NaPtRhO₄ [Pnma, #62] | r2SCAN meta-GGA | compression modulus 165 GPa
Sc₂HfTiIr₄ [Pm, #6] | r2SCAN meta-GGA | compression modulus 195 GPa
GdAl₂₃GeSi₅O₄₈ [P1, #1] | r2SCAN meta-GGA | compression modulus 199 GPa
Cu₂Cd₂Zn₅GeS₁₀ [Pmm2, #25] | r²SCAN+rVV10 | compression modulus 76 GPa
KAc₂SbTe₂ [P3̄m1, #164] | r²SCAN+rVV10 | compression modulus 32 GPa
Ti₂VFe₆AlSi₂ [Immm, #71] | r²SCAN+rVV10 | compression modulus 250 GPa
Cs6Ag3Ta2SbTe8Se4 [Fddd] | r²SCAN+rVV10 | compression modulus 15 GPa
CuP₁₅ [P1̄, #2] | r2SCAN meta-GGA | compression modulus 20 GPa